* a-HfO2 slab with 6.7 surface OH per nm², reaction C4H11O3Si* + H* → Si(nBu)(OH)3 at a full inhibitor layer of butyltrihydroxysilane (bound by Si(nBu)(OH)3 + OH* → SiC4H11O3* + H2O; 4.2 per nm²), cell footprint 1.19 nm²: transition-state theory on r²SCAN+rVV10 (remark: this method missed its lab check on layers' densities and losses; one patch of a glass that a learned potential made; the reference surface relaxed to a lower form) log10 of the rate constant of desorption of the gaseous product in s⁻¹ (250 °C) 0.4